With HSE06, we obtain for monoclinic CuF2 (P21/c) a net magnetic moment μ of 0.00 Bohr magnetons per atom.
With r2SCAN+U, we obtain for FeV2O7 (C2/c, No. 15) a net magnetic moment μ of 0.00 Bohr magnetons per atom.
Calculations on Mn6RhGa (P4/mmm, No. 123) with r²SCAN yield a net magnetic moment μ of 0.97 Bohr magnetons per atom.
With r2SCAN+rVV10, we obtain for Cs2CaHfTe4 (I-42m, No. 121) a net magnetic moment μ of 0.00 Bohr magnetons per atom.
With r2SCAN+rVV10, we obtain for BaICl (barium chloroiodide) (P4/nmm, No. 129) a net magnetic moment μ of 0.00 Bohr magnetons per atom.
Calculations on orthorhombic Mn2B (Fddd) with PBE yield a net magnetic moment μ of 0.00 Bohr magnetons per atom.
With r²SCAN, we obtain for CaYbHf2O6 (P21/m, No. 11) a net magnetic moment μ of 0.00 Bohr magnetons per atom.
Calculations on PdICl (R-3, No. 148) with r2SCAN+rVV10 yield a net magnetic moment μ of 0.00 Bohr magnetons per atom.
With r2SCAN+U, we obtain for NiScAsO6 (P312, No. 149) a net magnetic moment μ of 0.00 Bohr magnetons per atom.
Calculations on LiAlSi2O6 (C2/c, No. 15) with r²SCAN yield a net magnetic moment μ of 0.00 Bohr magnetons per atom.
With r²SCAN, we obtain for Lu7P3S6 (P-31m, No. 162) a net magnetic moment μ of 0.00 Bohr magnetons per atom.
With r²SCAN, we obtain for Cs2KPdF6 (I4/mmm, No. 139) a net magnetic moment μ of 0.00 Bohr magnetons per atom.
Calculations on Ru2ZnSi2 (I4/mmm, No. 139) with r²SCAN yield a net magnetic moment μ of 0.00 Bohr magnetons per atom.
With r2SCAN+rVV10, we obtain for alpha-germanium selenide a net magnetic moment μ of 0.00 Bohr magnetons per atom.
With r²SCAN, we obtain for KMnH3 (Pm-3m, No. 221) a net magnetic moment μ of 0.00 Bohr magnetons per atom.
Calculations on CuPS4 (C2/c, No. 15) with r2SCAN+rVV10 yield a net magnetic moment μ of 0.00 Bohr magnetons per atom.